First-principles data

Q: What does r2SCAN give for Cu₂CdSiTe₂S₂ (C2, #5)?
A: The crystallographic density Dx is 5.25 g cm⁻³, the E_hull (compound itself excluded from the hull) is 58 meV per atom and the cohesive energy is 3.40 eV/atom.